MS-B86bl predicts that Pt₃NiSi₈ (Pm3̄m) has an E_f of -0.38 eV/atom.
DFT-r2SCAN predicts that Ti2WAl5 (Pmm2) has an E_f of -0.30 eV/atom.
DFT-r2SCAN gives Ag₄LiF₅ (I4/m) an E_f of -1.54 eV/atom.
DFT-PBEsol gives NbTl₂KSe₄ (I4̄2m) an E_f of -0.70 eV/atom.
r2SCAN+rVV10 gives PbMgS₂ (P6₃mc) an E_f of -1.11 eV/atom.
DFT-r2SCAN predicts that Zn₄SnS₅ (Imm2) has an E_f of -0.78 eV/atom.
MACE-MPA-0 (machine-learned potential) gives Hf₂GeSiO₈ (Cmm2) an E_f of -2.90 eV/atom.
rVV10 predicts that In₂Sn₂STe₄ (P3̄m1) has an E_f of -0.31 eV/atom.